H3PO4-induced splitting of YF2(H2O)-OY(OH)2(H2O) (Y2O3 model cluster) at its Y–O bond under aqueous conditions, 3 further explicit waters, etchant at 1 mol/L, a path on which the metal first binds the new group by PBE0-D3(BJ)/SMD//B3LYP-D4 (remark: this method missed its lab check; includes the metal's uptake of water; the metal may hold too few waters; forms with a further bridge, which can be much lower, were left out) => Gibbs energy of the reactant complex relative to the separated reactants (25 °C) -130.8 kJ/mol, Gibbs energy of the first transition state relative to the separated reactants (Y-O forms, 25 °C) -124.7 kJ/mol, Gibbs energy of the first intermediate relative to the separated reactants (with the bond whole and a new group other than water on the metal, 25 °C) -155.5 kJ/mol, Gibbs energy of the second transition state relative to the separated reactants (Y-O forms, 25 °C) -137.9 kJ/mol, Gibbs energy of the second intermediate relative to the separated reactants (with the bond whole and a new group other than water on the metal, 25 °C) -155.5 kJ/mol, Gibbs energy of the product complex relative to the separated reactants (25 °C) -132.5 kJ/mol
initially bare hexagonal La2O3(0001), after adsorbing 5.8 HCl per nm², removal of one surface atom as LaCl3(g), 1.20 nm² cell by r2SCAN+rVV10 (remark: not checked against measurements; a rebuilt layer, which a real surface needn't reach; an upper bound) => removal energy (at the easiest site found, with any ligands taken from the surface) 6.11 eV
amorphous CaMgSi2O6, one He atom, at one cell's bottleneck, in a ring of 2 Ca, 1 Mg, 1 Si and 4 O atoms, centred 1.98 Å from the nearest atom of the undisturbed glass, closest contact He to Ca 2.15 Å by r2SCAN on r2SCAN+rVV10 geometries (remark: not checked against measurements; a learned potential made the glass) => barrier to permeation (highest point of the easiest path through the glass, relative to the free gas) 0.71 eV, barrier to diffusion (highest point of the easiest path through the glass, relative to the lowest site) 0.62 eV
Si(110):H (1 H per top Si) + 1.6 HF/nm², recoil ejection of F from the surface, kick along the outward normal to the F atom, which has 1 F-Si bond to the surface and is outermost, 1.25 nm² cell at 0 K by HSE06 on r2SCAN geometries (remark: the same calculation in r2SCAN missed its lab check on differences between elements' cohesive energies) => frozen-atom removal energy (to take neutral F far away with every atom frozen) 6.44 eV
wurtzite AlN in P63mc, Be on Al's site next to Ti on Al's site, charge +1, spin 1/2, about Cs symmetry, nucleus: Al with 4 N at 1.87 to 1.90 Å, 1.89 Å from the atom with the most spin, mean of 2 alike by r2SCAN on HSE06 geometries => quadrupole coupling eQVzz/h of ²⁷Al 4.65 MHz, net spin on the atom (in its Voronoi cell) -0.003 electrons
a single Pd adatom on monolayer 1T-PtS2 by transition-state theory on HSE06//r2SCAN+rVV10 with r2SCAN+rVV10's prefactor (remark: the same calculation in r2SCAN+rVV10 missed its lab check on barriers; only a scale, as the barrier is under 3 kT) => rate per path of hopping in the easiest direction (25 °C) 5.1e+11 s⁻¹, rate per path of hopping in the easiest direction (100 °C) 5.8e+11 s⁻¹, rate per path of hopping in the easiest direction (250 °C) 6.7e+11 s⁻¹, rate per path of hopping in the easiest direction (400 °C) 7.2e+11 s⁻¹
uncovered (110) face of molybdenum, band of the antisymmetric Mo-C stretch of C bonded to three Mo and O (mixed with the skeletal bend at C bonded to three Mo and O; one mode per cell) at the reacting site after the step Ru(dmbd)(CO)3 → Ru(dmbd)(CO)2* + CO* (dmbd = 2,3-dimethylbutadiene), 1.1 nm² cell by r2SCAN+rVV10 (remark: such values missed their lab check in r2SCAN+rVV10; the product may have lower forms) => harmonic wavenumber 316 cm-1, harmonic wavenumber with D in place of H 315 cm-1
amorphous In-Ga-Zn oxide (In:Ga:Zn = 2:1:1), H atom (neighbours Ga at 1.59 Å (which has 4 O), Zn at 2.00 Å (2 O); nearest O at 2.38 and 2.50 Å) at an O vacancy holding one H (charge -1; as H on metal; the missing O was bonded to 1 In, 1 Ga and 1 Zn; nearest metals Zn at 1.5 Å, Ga at 1.8 Å, In at 2.0 Å, Ga at 2.7 Å and Zn at 3.5 Å) by LAK on r2SCAN geometries (remark: such values missed their lab check, which had only other elements; a learned potential made the glass; the structure isn't a minimum in HSE06; it may ionize in a larger cell; metals trap two of the electrons, and in HSE06 such forms are almost never as stable as charge +1) => quadrupole coupling C_Q of ²H 0.081 MHz, field-gradient asymmetry η 0.02
amorphous gallium zinc oxide with an atomic Ga:Zn ratio of 1:1, O atom (neighbours Ga at 1.85 Å (which has 4 O), Ga at 1.87 Å (4 O), Zn at 2.00 Å (3 O), Zn at 2.43 Å (4 O); 3.48 Å from the defect) at an O vacancy (charge 0; the missing O was bonded to 2 Ga and 1 Zn; nearest metals Ga at 1.4 Å, Zn at 1.8 Å, Ga at 2.1 Å, Ga at 3.3 Å and Zn at 3.3 Å), 1 eV broadening, energy scale calibrated to ZnO's measured peak by r2SCAN with half a core hole (remark: not checked against measurements; a learned potential made the glass) => peak cross-section of the O K-edge absorption (the only peak) 1.30 Mb
α-PbO2-type TiO2 with 4 V for Ti and 1 Ti vacancy in 12 formula units, lowest arrangement found, stress-free by HSE06 on r2SCAN+rVV10 geometries (remark: the same calculation in r2SCAN+rVV10 missed its lab check; these methods wrongly put other TiO2 phases below rutile; the α-PbO2-type cell's phonons weren't tested) => energy relative to the rutile phase 2.9 meV per formula unit
surface of dried amorphous SiO2, with exposed Si atoms under strain and 1.4 free OH per square nanometre, Si atom (bonded to 2 H and 2 N) of intact adsorbed SiH2(NEt2)2, coverage 0.69 per nm² by r2SCAN on r2SCAN+rVV10 geometries (remark: one small patch, and a learned potential made the glass; the surface is metastable, as it has a lower form; at best metastable, as a reacted form is lower) => Bader charge of Si (ground state) 2.83 e, Bader charge of Si (with the core hole, counting its charge) 2.36 e, adsorbate's gain of Bader electrons with the core hole (which overstates the charge transfer) 0.12
wurtzite ZnO in P63mc, Ag on Zn's site next to Si on Zn's site, charge +2, spin 1/2, about C1 symmetry, nucleus: O with 3 Zn at 1.93 to 2.02 Å and 1 Ag at 2.09 Å, 2.09 Å from the atom with the most spin by PBEsol on HSE06 geometries => isotropic ¹⁷O hyperfine coupling a -7.95 MHz, axial ¹⁷O hyperfine coupling b (A∥ = a + 2b) -17.5 MHz, quadrupole coupling eQVzz/h of ¹⁷O -1.26 MHz, net spin on the atom (in its Voronoi cell) 0.109 electrons
Al2O3/GaN(0001), N atom (bonded to 4 Ga at 1.89 to 1.96 Å; 3.4 Å from the defect's centre; 1.6 Å into the GaN from the interface at the Ga face (0001) of GaN) at an N vacancy with added F (charge 0; 0.4 Å into the GaN from the interface at the Ga face (0001) of GaN) in a stack by PBEsol ΔSCF on HSE06 geometries (remark: atoms' shifts narrowly missed their lab check; one small model of the interface; the glass has partly ordered) => core-level N 1s binding-energy shift (relative to the same atom without the defect) 0.26 eV, initial-state part of the N 1s shift (relative to the same atom without the defect) 0.32 eV, final-state (screening) part of the N 1s shift (relative to the same atom without the defect) -0.06 eV
α-Al2O3 in R-3c, substitutional Mg impurity at the Al site neighboring a substitutional C impurity at the O site, charge -1, spin 1, about C1 symmetry, nucleus: Al with 5 O at 1.85 to 2.00 Å and 1 C at 1.93 Å, 1.93 Å from the atom with the most spin by DD-PBE0 on HSE06 geometries => quadrupole coupling eQVzz/h of ²⁷Al -10.1 MHz, net spin on the atom (in its Voronoi cell) 0.051 electrons
unsaturated bond on a Si atom bonded to three other Si atoms, close to the interface of HfSiO4 on Si(001), 0.6 Å into the Si from interface 1, the upper (001) face of Si against HfSiO4, total charge 0, reaction: Si-H + HCl → Si-Cl + H2 by HSE (remark: one path at one site in one model; not checked against measurements) => forward barrier 0.45 eV, reverse barrier 1.20 eV, reaction energy (final less initial state) -0.75 eV
the reaction SiHF* → SiH* + F* on Pt(111) by rev-vdW-DF2 (remark: this method missed its lab check; the saddle has no imaginary mode on a rigid slab) => activation barrier from the adsorbed reactant 1.76 eV